Q: What does ωB97X-D3(BJ) give for gaseous PCl2(NEtMe) (name: dichloro(ethylmethylamino)phosphine)?
A: The shortest P-Cl distance (center to ligand) is 2.065 Å, the longest P-Cl distance (center to ligand) is 2.088 Å, the P-N distance is 1.652 Å, the Cl-P-Cl angle is 97 degrees, the smallest Cl-P-N angle is 102 degrees and the largest Cl-P-N angle is 103 degrees.

Task: estimate the PBE0-D3(BJ) result for gaseous PCl2(SH).
Answer: shortest P-Cl distance (centre to ligand) 2.051 Å, longest P-Cl distance (centre to ligand) 2.065 Å, P-S distance (centre to ligand) 2.108 Å, intrinsic atomic orbital charge on the central P 0.60 e and Bader charge on the central P 1.40 e